DFT results

According to HISS, H interstitial near the interface of coherent Si0.5Ge0.5 on Si(001) (7.4 Å from interface 1 toward the Si0.5Ge0.5 bulk, bonded to 1 Ge and 1 Si when q = +1, to 1 Si when q = -1) (remark: one site in one model; the same calculation in HSE06 missed its lab check) has a thermodynamic charge-state transition energy (+1/-1) from the valence band top of Si0.5Ge0.5 of 0.45 eV.